Simulation summary

CsTe2O6 (R-3m)
functional: r²SCAN
bulk modulus: 116 GPa

TiFe₄₀Zn₇ (#8)
functional: r²SCAN
remark: the magnetic order is undecided
net magnetic moment: 2.18 μB/atom

Au₄Ti₁₁N₈ (#166)
functional: PBEsol
bulk modulus: 222 GPa

Co₂ZnGa₄Ge (#3)
functional: r2SCAN+rVV10
shear modulus: 73 GPa
Young's modulus: 182 GPa

KNaZn2P2 (P-3m1)
functional: r2SCAN+rVV10
density: 3.27 g/cm³
energy above competing phases: -1 meV/atom
cohesive energy: 2.64 eV/atom

Os₃As₂S₄ (#14)
functional: r2SCANh
net magnetic moment: 0.00 μB/atom

BaAl2C2 (P-3m1), (01-11) surface
functional: r²SCAN
ionization energy: 1.99 eV

La31YCTe23 (P1), (111) surface
functional: r2SCAN+rVV10
remark: perhaps lowered by a distortion
surface energy: 0.91 J/m2

Si₂OSeS₂ (#118)
functional: r²SCAN
bulk modulus: 16 GPa

MgMo₃F₂₀ (#147)
functional: r2SCAN+U+rVV10
net magnetic moment: 0.00 μB/atom

LaOI (#139), (001) surface
functional: r²SCAN
surface energy: 0.01 J/m2

CdIn₂SnP₄ (#82)
functional: r2SCAN+rVV10
bulk modulus: 69 GPa

Nb₂WRe₅N₁₂ (#150), nonmagnetic calculation
functional: r²SCAN
density: 10.83 g/cm³
cohesive energy: 6.18 eV/atom
states at Fermi level: 0.864 per eV per atom

KSr₅Mn₆O₁₈ (#193)
functional: r²SCAN
volume: 11.6 Å³/atom

Co₃Ru (#194)
functional: r²SCAN
volume: 11.6 Å³/atom

TiInB (P-6m2)
functional: r²SCAN
formation energy: -0.63 eV/atom

HfMoSi₂N₅ (#160)
functional: r²SCAN
formation energy: -1.07 eV/atom

delta-MoN (P63mc), (11-20) surface
functional: learned potential, on a structure that it relaxed and DFT didn't
adsorption energy of CO by a learned potential, on a structure that it relaxed and DFT didn't: -1.34 eV

MnTa2F12 (R-3)
functional: r2SCAN+U+rVV10
volume: 13.5 Å³/atom

Ir₁₉Al₁₆Si₂₆ (#139)
functional: r²SCAN
shear modulus: 68 GPa
Young's modulus: 182 GPa

Hf₂AuC (#63)
functional: r²SCAN
bulk modulus: 181 GPa

CsRb₃Cd₄Cl₁₂ (#204), (100) surface
functional: r2SCAN+rVV10
surface energy: 0.52 J/m2

CoGe2 (Cmce)
functional: r²SCAN
volume: 14.1 Å³/atom

RbFe₁₂Co₁₄Ga₄ (#123)
functional: r²SCAN
mean surface energy of the equilibrium shape: 0.67 J/m²
share of the equilibrium shape on its main form of face: 77 %
flatness of the equilibrium shape: 6.23
elongation of the equilibrium shape: 1
sphericity of the equilibrium shape: 0.55
formation energy of a 5 nm particle: -0.046 eV per atom